First-principles data

| Crystal | Symmetry | Case | Theory | Result |
|---|---|---|---|---|
| Al7BN8 | Cm, #8 | niobium-on-aluminum substitution, chemically ordered alloy, 4b site, 4 N neighbors, mean bond length 1.90 Å | r2SCAN | d_min(Nb–N), q = +2 1.85 Å; Nb displacement from the ideal lattice site, charge state +2 0.11 Å; d_min(Nb–N), q = +1 1.98 Å; Nb displacement from the ideal lattice site, charge state +1 0.13 Å; d_min(Nb–N), q = -2 2.11 Å; Nb displacement from the ideal lattice site, charge state -2 0.34 Å |
| ordered Ga0.125Al0.875N | Cm, #8 | niobium-on-aluminum substitution, chemically ordered alloy, 4b site, 4 N neighbors, mean bond length 1.89 Å | HSE06 | d_min(Nb–N), q = -1 2.08 Å; Nb displacement from the ideal lattice site, charge state -1 0.19 Å |